Simulation summary

According to r2SCAN, triclinic Sn$_4$Sr$_4$O$_{11}$ (P1, no. 1) has a bulk modulus (K) of 95.2 GPa.
At the r2SCAN level, hexagonal Ca$_5$V$_3$O$_{14}$ (P6$_3$/m, no. 176) shows a bulk modulus (K) of 61.1 GPa.